## ordered Hg0.375Cd0.625S0.875Se0.125 (space group P3m1, #156)
hybrid DFT (HSE06) results
electron effective mass: 0.12 mₑ

## La2Pt8NiPd (space group P6/mmm, #191)
hybrid DFT (HSE06) results
remark: doubtful: it includes the strain energy of another functional's geometry
formation energy per atom: -0.82 eV atom⁻¹

## Mo2Rh3Co3 (space group Amm2)
DFT-PBEsol results
crystal density: 11.18 g/cm^3
average nearest-neighbor distance: 2.546 angstrom
lattice parameter a: 4.199 angstrom
lattice parameter b: 5.289 angstrom
c lattice constant: 9.065 angstrom
⟨d_NN⟩ (Rh site, 12-fold coordination): 2.618 angstrom

## Ba2CuAs2 (space group Cmc2_1, #36)
MS1 results
remark: doubtful: it includes the strain energy of another functional's geometry
formation energy per atom: -0.85 eV atom⁻¹